crystal; case; method; remark; equilibrium trap charge state with EF at Ev of a-InGaZnO4 [e]; stable charge state at the CBM of amorphous InGaZnO4 [e]
oxygen-vacancy–hydrogen complex near the amorphous SiO2/amorphous InGaZnO4 interface (model no. 2); in the amorphous InGaZnO4, 3.4 Å away from interface 2; DFT-r2SCAN; "one site in one model; shallow levels aren't counted; the passivant doesn't stay bonded at the defect; includes a wider rearrangement of the stack; its depth differs with its charge"; 3; 1